DFT results

Compound	Space group	Case	Theory	Remark	Defect formation energy [eV]
Ta3Nb3AsP5	Cm	neutral Ta vacancy (site 1 of 3), 36-atom cell, from the pure elements	HSE06 hybrid DFT	doubtful: it includes the strain energy of another functional's geometry	4.76
Hf3MoC2Si2	P3m1	neutral C vacancy (next to 3 Hf and 3 Mo), 32-atom cell, from the pure elements	DFT (PBEsol)	-	2.02
Ni3Sn4	R-3m	neutral Ni antisite on the Sn site (6-fold site), 28-atom cell, Sn-rich	PET-OMat-S (machine-learned potential)	-	2.41
Ba2CdH6	I4/mmm	neutral vacancy on the H sublattice (2-fold site), 36-atom cell, from the pure elements	mBEEF	doubtful: it includes the strain energy of another functional's geometry	0.65
Ta4C2SiGe	P-6m2	neutral Ge antisite on the Si site, 32-atom cell, from the pure elements	MACE-MPA-0 (machine-learned potential)	-	0.11
Rb2FeSe2O6	R-3m	neutral vacancy on the Se sublattice, 44-atom cell, from the pure elements	r2SCAN meta-GGA	doubtful	1.75
FrAg2CuSe2	C2/m	neutral vacancy on the Ag sublattice, 24-atom cell, from the pure elements	r2SCAN meta-GGA	-	1.24
NbW3Mo2	P4/mmm	neutral vacancy on the W sublattice (next to 4 Mo and 4 W), 24-atom cell, from the pure elements	DFT-LDA	doubtful: it includes the strain energy of another functional's geometry	4.43
ZrNb2P	Cmcm	neutral Zr antisite on the Nb site, 24-atom cell, from the pure elements	MACE-MPA-0 (machine-learned potential)	-	-0.02
BaMg2P2	I4/mmm	neutral vacancy on the Mg sublattice, 45-atom cell, from the pure elements	r²SCAN+SOC	-	3.43
RbCuCl3	C2/c	neutral vacancy on the Cu sublattice (site 1 of 2), 40-atom cell, from the pure elements	DFT (PBEsol)	-	1.68
MnAu5Al	P4/mmm	neutral Au antisite on the Mn site, 28-atom cell, from the pure elements	r²SCAN+rVV10	-	0.90
BaCaCdSb2	Cmc2_1	neutral vacancy on the Ba sublattice, 30-atom cell, from the pure elements	DFT-LDA	doubtful: it includes the strain energy of another functional's geometry	4.05
Hf2GaAl3	R-3m	neutral Al antisite on the Hf site, 24-atom cell, from the pure elements	WC	doubtful: it includes the strain energy of another functional's geometry	1.76
CaIr2SiGe	P4/nmm	neutral Ge antisite on the Si site, 30-atom cell, from the pure elements	r2SCAN meta-GGA	-	0.78
Ba2Au4In3Sb	P-4m2	neutral vacancy on the Au sublattice (site 1 of 3), 30-atom cell, from the pure elements	r²SCAN+SOC	doubtful: it includes the strain energy of another functional's geometry	0.77
GeSi13	P1	neutral Ge-on-Si antisite (site 7 of 7), 42-atom cell, Ge-rich	DFT (PBEsol)	-	0.04
Ca4Mg3H14	P31m	neutral Mg antisite on the Ca site (site 2 of 2), 63-atom cell, from the pure elements	DFT (PBEsol)	-	1.63
SrRhNiGa2	I-4m2	neutral Sr antisite on the Rh site, 25-atom cell, from the pure elements	DFT (PBEsol)	-	3.65
SrYPt2P2	P-3m1	neutral vacancy on the Y sublattice, 24-atom cell, from the pure elements	r2SCAN meta-GGA	-	5.47
Ga3Al3PAs5	P1	neutral vacancy on the As sublattice (site 1 of 5), 24-atom cell, from the pure elements	AM05	doubtful: it includes the strain energy of another functional's geometry	3.19
In3Ga5P2Sb6	Pmm2	neutral Ga antisite on the Sb site (site 3 of 6), 32-atom cell, from the pure elements	PET-OMat-S+D3(BJ) (machine-learned potential)	-	0.78
Sc2HfZr4Ti	P4/mmm	neutral O interstitial, 32-atom cell, from the pure elements	r²SCAN+D3(BJ)-ATM	-	-6.27
Ti2MoAl5	P4/mmm	neutral Ti-on-Al antisite (next to 8 Al and 4 Mo), 32-atom cell, from the pure elements	r2SCAN meta-GGA	-	-0.51